{"formula": "bare a-InGaZnO4 surface", "case": "surface Ga atom (bonded to 3 O, and to N of the adsorbate; 1.1 Å below the adsorbate-free surface's top heavy atom) beside the adsorbed product of the step Hf(NMe2)3* → Hf(NMe2)2* + NMe2* (earlier: Hf(NMe2)4 dissociates at its bond to NMe2), coverage = 0.86/nm2", "xc": "HSE06 ΔSCF on r2SCAN+rVV10 geometries", "remark": "its lab check passed, but had no case like this; one small patch, and a learned potential made the glass; its calibration, in a metal, may not carry over; the product may have lower forms", "EB(Ga 2p3/2) (adsorbate-free surface E_vac = 0, calibrated to one experimental line) [eV]": 1123.15}
{"formula": "adsorbate-free β-Ga2O3(010)", "case": "surface Ga atom (bonded to 3 O, and to Cl of the adsorbate; 0.3 Å below the adsorbate-free surface's top heavy atom) beside reacted MoO2Cl2 (split into ClMoO2 (on Ga and O) and Cl (on Ga)), coverage = 0.73/nm2", "xc": "HSE06 ΔSCF on r2SCAN+rVV10 geometries", "remark": "its lab check passed, but had no case like this; the surface is metastable, as it has a lower form; its calibration, in a metal, may not carry over; other products may be lower", "EB(Ga 2p3/2) (adsorbate-free surface E_vac = 0, calibrated to one experimental line) [eV]": 1123.36}
{"formula": "bare GaN (10-10) substrate", "case": "surface Ga atom (bonded to 3 N, and to N of the adsorbate; 0.1 Å below the adsorbate-free surface's top heavy atom; one of 2 alike) beside reacted SiH(NMe2)3 (split into C4H13N2Si (on Ga and N) and C2H6N (on Ga)), coverage = 1.01/nm2", "xc": "r2SCAN ΔSCF on r2SCAN+rVV10 geometries", "remark": "its lab check passed, but had no case like this; its calibration, in a metal, may not carry over; other products may be lower", "EB(Ga 2p3/2) (adsorbate-free surface E_vac = 0, calibrated to one experimental line) [eV]": 1121.73}
{"formula": "bare GaAs (110) substrate", "case": "surface Ga atom (bonded to 3 As, and to O of the adsorbate; 0.4 Å below the adsorbate-free surface's top heavy atom; one of 2 alike) beside intact adsorbed O3, coverage = 0.74/nm2", "xc": "PBEsol ΔSCF on r2SCAN+rVV10 geometries", "remark": "its lab check passed, but had no case like this; its calibration, in a metal, may not carry over; at best metastable, as a reacted form is lower; a bond of the surface opens", "EB(Ga 2p3/2) (adsorbate-free surface E_vac = 0, calibrated to one experimental line) [eV]": 1121.91}
{"formula": "hydroxylated rutile SnO2(110), with 4.7 terminal OH and 4.7 bridging OH per nm²", "case": "Ga atom (in C4H10Ga; bonded to 2 C, and to 2 O of the surface) of the adsorbed product of the step O-H* + GaEt3 → O-GaEt2* + C2H6, coverage 0.78 per nm²", "xc": "r2SCAN ΔSCF on r2SCAN+rVV10 geometries", "remark": "its lab check passed, but had no case like this; its calibration, in a metal, may not carry over; the product may have lower forms", "EB(Ga 2p3/2) (adsorbate-free surface E_vac = 0, calibrated to one experimental line) [eV]": 1122.05}
{"formula": "bare In0.5Ga0.5As (110) substrate", "case": "surface Ga atom (bonded to 3 As, and to O of the adsorbate; 0.6 Å below the adsorbate-free surface's top heavy atom) beside intact adsorbed RuO4, coverage = 0.69/nm2", "xc": "r2SCAN ΔSCF on r2SCAN+rVV10 geometries", "remark": "its lab check passed, but had no case like this; the alloy is an ordered stand-in; its calibration, in a metal, may not carry over; a bond of the surface opens", "EB(Ga 2p3/2) (adsorbate-free surface E_vac = 0, calibrated to one experimental line) [eV]": 1121.67}
{"formula": "bare (-111) surface of monoclinic HfO2", "case": "Ga atom (in C4H10Ga; bonded to 2 C, and to 2 O of the surface) of the adsorbed product of the step GaEt3 → GaEt2* + Et*, coverage = 0.76/nm2", "xc": "HSE06 ΔSCF on r2SCAN+rVV10 geometries", "remark": "its lab check passed, but had no case like this; its calibration, in a metal, may not carry over; the product may have lower forms", "EB(Ga 2p3/2) (adsorbate-free surface E_vac = 0, calibrated to one experimental line) [eV]": 1122.05}